[HSE06] zinc-blende InP (F-43m), Si on In's site next to a vacancy of P, charge +1, spin 1/2, about Cs symmetry, nucleus: P with 4 In at 2.55 to 2.57 Å, 6.28 Å from the atom with the most spin, mean of 2 alike (remark: the isotropic part lacks core polarization): smallest-magnitude principal value of the ³¹P hyperfine tensor = 26.0 MHz, ³¹P principal hyperfine coupling constant (intermediate in magnitude) = 26.5 MHz, strongest principal phosphorus-31 hyperfine coupling = 44.3 MHz
[LAK on r²SCAN geometries] Sn-substituted InAlP2 (P-4m2, 6.25% of Al atoms replaced, dopant density 6.8×10²⁰ cm⁻³), ordered alloy supercell, periodic charge-neutral doping, pristine r2SCAN lattice constants, SOC not included (remark: not checked against measurements): computed VBM-referenced mean energy of the in-gap impurity band (IB) for majority spin = 2.00 eV, computed E_bottom(in-gap impurity band, majority spin) − EV = 1.85 eV, computed upper edge of the majority-spin impurity band in the gap, measured from the valence band maximum = 2.09 eV, electron occupancy of the in-gap impurity band in the majority-spin channel = 100 %, Sn-projected weight of the in-gap impurity band (majority spin) = 30 %, contribution of the atoms neighboring Sn to the majority-spin in-gap impurity band = 47 %
[r²SCAN+rVV10] short-circuited TiB2/wz-Zn0.67Mg0.33O/TiB2 heterostructure (Ti-terminated electrodes, all layers (0001)-oriented), 8 cation planes thick, ordered alloy with zigzag chains of the rarer cation, AlB2-type TiB2 strained to fit the film, single domain, planes counted from the interface that the polarization points away from (remark: not checked against measurements; the electrode is strained by up to 7.3%; an interface reacted): Bader charge averaged over the cations in cation plane 1 = 1.01 e, Bader charge averaged over the cations in cation plane 2 = 1.37 e, Bader charge averaged over the cations in cation plane 3 = 1.39 e, Bader charge averaged over the cations in cation plane 4 = 1.40 e, Bader charge averaged over the cations in cation plane 5 = 1.40 e, Bader charge averaged over the cations in cation plane 6 = 1.40 e
[r²SCAN+rVV10] hexagonal GaSe (No. 194), mode I cleavage on (0001), β-GaS-type, interplanar spacing at the cut 3.31 Å, Se termination top and bottom: decohesion stress at 0.15 Å opening without atomic relaxation = 0.50 GPa, decohesion stress at 0.3 Å opening without atomic relaxation = 0.81 GPa, decohesion stress at 0.45 Å opening without atomic relaxation = 1.03 GPa, decohesion stress at 0.6 Å opening without atomic relaxation = 1.08 GPa, decohesion stress at 0.8 Å opening without atomic relaxation = 1.14 GPa, decohesion stress at 1.05 Å opening without atomic relaxation = 1.00 GPa